Q: What does MN15-L give for Ag₈Cr [I4/mmm, No. 139]?
A: The theoretical bandgap is 0.00 eV.

Q: What does vdW-DF3-opt2 give for Rh₃Sb [Pm-3m, No. 221]?
A: The theoretical bandgap is 0.00 eV.

Task: estimate the DFT (PBEsol) result for Ni₈Sn [I4/mmm, No. 139] (+1.5% biaxial strain parallel to (001)).
Answer: theoretical bandgap 0.00 eV

Q: What does HSE06 hybrid DFT give for B₂PSb [R3m, No. 160] (+3% biaxial strain parallel to (0001))?
A: The theoretical bandgap is 1.16 eV.

Task: estimate the DFT (PBEsol) result for BaCo₂GeP [I4mm, No. 107].
Answer: theoretical bandgap 0.00 eV

Q: What does HSEsol give for Ir₅Re [Cmmm, No. 65] (+3% biaxial strain parallel to (001))?
A: The theoretical bandgap is 0.00 eV.

Q: What does HSE06 hybrid DFT give for CGePb₄Sn₂ [R3m, No. 160]?
A: The theoretical bandgap is 0.00 eV.

Q: What does HSEsol+SOC give for As₂Te₅ [C2/m, No. 12]?
A: The theoretical bandgap is 0.00 eV.

In the lab, CuGaSe2 (I-42d) shows a band gap of 1.65 eV (chalcopyrite).
Q: What does HSE06 hybrid DFT give for chalcopyrite CuGaSe2 [I-42d]?
A: The theoretical bandgap is 1.36 eV.

Task: estimate the DFT (PBEsol) result for AgCuO₄Sr₂ [C2/m, No. 12].
Answer: theoretical bandgap 0.58 eV

Task: estimate the r2SCAN meta-GGA result for BrRbSe₃ [R3m, No. 160].
Answer: theoretical bandgap 1.20 eV

Q: What does r2SCAN meta-GGA give for Al₅As₄Bi₃In₂ [R3m, No. 160] (uniaxial strain ∥ [1-100]: -0.8%)?
A: The theoretical bandgap is 0.00 eV.